DFT results

compound & space group & case & theory & remark & mean outward relaxation of the nearest neighbours around the defect [angstrom] & largest host-atom relaxation distance [angstrom] \\
\hline
ZrSiC2 & R3m & neutral Si vacancy, 28-atom cell & DFT (PBEsol) & - & 0.466 & 0.561 \\
NiTiSi$_{2}$ & Pmmn, orthorhombic & $\mathrm{V_{Ti}}^{×}$, 32 atoms per supercell & DFT (PBEsol) & - & -0.104 & 0.331 \\
SiGe & Cm, monoclinic & $\mathrm{V_{Ge}}^{×}$ (next to 1 Ge and 3 Si), 36 atoms per supercell & DFT (PBE) & - & -0.190 & 0.279 \\
Cu2AlSn & P-6m2 & neutral Cu-on-Sn antisite, 32-atom cell & DFT (PBEsol) & - & -0.091 & 0.091 \\
Si$_{3}$CGe$_{2}$ & I-4m2, tetragonal & $\mathrm{Ge_{Si}}^{×}$ (next to 2 C), 30 atoms per supercell & DFT-LDA & - & 0.098 & 0.099 \\
Li3GaAl2O6 & C2/m & neutral O vacancy (next to 1 Al, 2 Ga and 3 Li), 36-atom cell & DFT (PBEsol) & - & 0.022 & 0.178 \\
Al$_{5}$Ag$_{2}$ & R-3m, rhombohedral & $\mathrm{V_{Al}}^{×}$ (site 2 of 3), 28 atoms per supercell & DFT (PBEsol) & - & -0.035 & 0.088 \\
GaAlO3 & R-3 & neutral Ga vacancy, 40-atom cell & DFT (PBEsol) & - & 0.134 & 0.185 \\
delafossite LaCuO2 & R-3m & neutral O vacancy, under -1.5% of biaxial strain in the (0001) plane (on the ordered crystal's own axes), 28-atom cell & DFT (PBE) & - & -0.284 & 0.284 \\
GaRu$_{3}$ & P6$_{3}$/mmc, hexagonal & $\mathrm{Ga_{Ru}}^{×}$, 24 atoms per supercell & DFT (PBEsol) & - & 0.005 & 0.077 \\
nickel trialuminide & Cmmm, orthorhombic & $\mathrm{V_{Al}}^{×}$ (next to 10 Al and 2 Ni), 32 atoms per supercell & DFT (PBEsol) & - & -0.049 & 0.197 \\
GaAgSbCl & R3m, rhombohedral & $\mathrm{V_{Ag}}^{×}$, 28 atoms per supercell & DFT (PBE) & - & 0.048 & 0.303 \\
Al$_{4}$P$_{3}$As & Cm, monoclinic & $\mathrm{V_{As}}^{×}$, 32 atoms per supercell & DFT (PBEsol) & - & -0.258 & 0.450 \\
tantalum disilicide & P3$_{2}$12, trigonal & $\mathrm{V_{Si}}^{×}$, 27 atoms per supercell & DFT (PBE) & - & -0.021 & 0.112 \\
IrTiO$_{4}$ & Cmmm, orthorhombic & $\mathrm{V_{Ti}}^{×}$, 24 atoms per supercell & DFT (PBE) & - & 0.161 & 0.205 \\
Zr3Ta2C5 & C2/m & neutral C vacancy (site 2 of 3), 30-atom cell & DFT (r2SCAN) & - & 0.122 & 0.170 \\
ZnHg$_{2}$Mg$_{2}$Te$_{5}$ & Cm, monoclinic & $\mathrm{V_{Hg}}^{×}$ (site 1 of 2), 30 atoms per supercell & DFT (PBEsol) & - & -0.330 & 0.407 \\
HfZrN$_{2}$ & P4/mmm, tetragonal & $\mathrm{V_{N}}^{×}$ (next to 4 Hf and 2 Zr), 32 atoms per supercell & DFT (PBEsol) & - & 0.020 & 0.043 \\
ZnCdSSe & P3m1, trigonal & $\mathrm{V_{Zn}}^{×}$, -1.5% biaxial epitaxial strain on (0001) (ordered-phase indexing), 36-atom simulation cell & DFT-LDA & - & -0.090 & 0.309 \\
Pt$_{3}$TiSi$_{4}$ & Pm, monoclinic & $\mathrm{V_{Si}}^{×}$ (site 3 of 4), 32 atoms per supercell & DFT (r2SCAN) & - & -0.050 & 0.287 \\
B2 ScRh & Pm-3m & neutral Rh vacancy, 32-atom cell & DFT (r2SCAN) & - & -0.039 & 0.039 \\
HfTa2NbC4 & I4/mmm & neutral Nb-on-Ta antisite, 32-atom cell & DFT (PBEsol) & - & 0.012 & 0.013 \\
MnInO$_{3}$ & P6$_{3}$/mmc, hexagonal & $\mathrm{V_{Mn}}^{×}$, 30 atoms per supercell & DFT (PBEsol) & not the ground state & 0.289 & 0.407 \\
Cu$_{6}$SeS$_{5}$ & P3m1, trigonal & $\mathrm{V_{Cu}}^{×}$ (site 1 of 6), 36 atoms per supercell & DFT (PBE) & - & -0.094 & 0.121 \\
LaIBr & P-6m2, hexagonal & $\mathrm{Br_{I}}^{×}$, 24 atoms per supercell & PBE+D3(BJ) & - & -0.036 & 0.037 \\
hexagonal cadmium selenide & - & $\mathrm{V_{Se}}^{×}$, 36 atoms per supercell & DFT-LDA & - & -0.467 & 0.891 \\
lithium aluminium hydride & Cmm2, orthorhombic & $\mathrm{V_{H}}^{×}$ (site 1 of 2), biaxial ε$_{∥}$ = +0.75% on (110), 48 atoms/cell & DFT (PBEsol) & - & 1.435 & 1.437 \\
MoWSe$_{4}$ & P-6m2, hexagonal & $\mathrm{Mo_{W}}^{×}$, biaxial ε$_{∥}$ = +3% on (0001), 24 atoms/cell & PBE+D3(BJ) & - & -0.001 & 0.007 \\
AlGa$_{2}$As$_{3}$ & Imm2, orthorhombic & $\mathrm{V_{Ga}}^{×}$, 30 atoms per supercell & DFT (PBEsol) & - & -0.278 & 0.315 \\
ZnCdMg$_{6}$O$_{8}$ & P2/m, monoclinic & $\mathrm{V_{Mg}}^{×}$ (site 4 of 4), 32 atoms per supercell & DFT (r2SCAN) & - & 0.110 & 0.126 \\
InAlN$_{2}$ & R3m, rhombohedral & $\mathrm{Al_{In}}^{×}$, 28 atoms per supercell & DFT (PBEsol) & - & -0.203 & 0.224 \\
SnTi$_{3}$S$_{8}$ & P-3m1, trigonal & $\mathrm{Sn_{S}}^{×}$ (next to 3 Ti), 36 atoms per supercell & PBE+D3(BJ) & - & 0.393 & 0.394 \\